Computed values

Crystal, Case, Theory, Remark, ⁷³Ge A-tensor principal component with the smallest absolute value [MHz], Intermediate-magnitude principal value of the ⁷³Ge hyperfine tensor [MHz], Largest-magnitude principal value of the ⁷³Ge hyperfine tensor [MHz]
tetragonal germanium(IV) oxide, "W dopant on a Ge site, charge +1, spin 1/2, about D2h symmetry, nucleus: Ge with 6 O at 1.87 to 1.94 Å, 3.47 Å from the atom with the most spin, mean of 4 alike", HSE06 hybrid DFT, the isotropic part lacks core polarization, -10.9, -11.0, -12.2